Calculations on a Zn atom (bonded to 4 O at 1.95 to 2.03 Å) in amorphous InGaZnO4 of low density (5.24 g/cm³) (defect-free, quenched sample 6) with r²SCAN (remark: such values missed their lab check; a learned potential made the glass; the sign means little, as η is near 1) yield an electric quadrupole interaction constant C_Q(⁶⁷Zn) of -13.9 MHz and a quadrupolar asymmetry of 0.96.